DFT results

CaSi2 (R-3m), interstitial N next to a vacancy of Ca, in a hole beside the vacant site
functional: GGA-PBEsol
remark: not checked against measurements; probably only metastable against splitting into two defects
ΔE$_{f}$ relative to the most stable N site (Ca-rich limit set by E$_{f}$ = 0 for a native defect): 3.41 eV
ΔE$_{f}$ relative to the most stable N site (Si-rich limit set by E$_{f}$ = 0 for a native defect): 0.61 eV
formation energy relative to the most stable N site, at the midpoint of the chemical potential range: 2.01 eV

Al3Y (P63/mmc), interstitial N next to a vacancy of Y
functional: GGA-PBEsol
remark: not checked against measurements; only metastable, as the same atoms are lower as a pair
ΔE$_{f}$ relative to the most stable N site (Al-rich limit set by E$_{f}$ = 0 for a native defect): 0.84 eV
ΔE$_{f}$ relative to the most stable N site (Y-rich limit set by E$_{f}$ = 0 for a native defect): 3.89 eV
formation energy relative to the most stable N site, at the midpoint of the chemical potential range: 2.36 eV